Simulation summary

compound & space group & functional & refractive index at 589 nm for light polarized almost perpendicular to the bc plane & refractive index along the b axis at 589 nm & index of refraction at 589 nm for light polarized 8° from the c-axis \\
\hline
Tl$_{3}$OsCl$_{7}$ & Cm & r2SCAN+rVV10 shifted to the HSE06 gap & 2.17 & 2.19 & 2.70 \\